DFT results

We ran PBEsol on the band of the Ta-O stretch of OH bonded to Ta (one mode per cell) at the reacting site after the step Ta-O-H* + HfCl4 → Ta-O-HfCl3* + HCl (earlier: TaCl5 binds at O-H and loses Cl as HCl, then H2O replaces the grafted group's Cl with OH, releasing HCl (four times)) on α-cristobalite SiO2(101) with 4.9 single silanols per nm² (1.6 nm² cell) (remark: such values missed their lab check in r2SCAN+rVV10; the product may have lower forms; less sure, as it couples to atoms that were held) and found that its harmonic wavenumber is 758 cm-1.